compound; symmetry; case; functional; remark; result
Zr2N2O; C2/m; (010) surface, 4.3 Å film; DFT-PBEsol; -; calculated direct gap Eg,dir 2.352 eV
rhombohedral LiLa₂FeO₆; R-3; beryllium replacing iron, substituted fraction x = 1/4; GW (G0W0 from r²SCAN); not the ground state; "calculated widest gap in the density of states around EF 1.661 eV; calculated gap between the highest occupied and lowest unoccupied levels 1.661 eV"
trigonal MgYZn; P31m; cadmium replacing magnesium, substituted fraction x = 1/9; DFT-PBEsol; -; D(E) averaged from about 0.4 eV below to about 0.4 eV above EF 0.723 states/eV per atom
tetragonal MgRu₂Al₃; P4/mmm; calcium replacing magnesium, substituted fraction x = 1/9; DFT-PBEsol; doubtful; D(E) averaged from about 0.4 eV below to about 0.4 eV above EF 0.290 states/eV per atom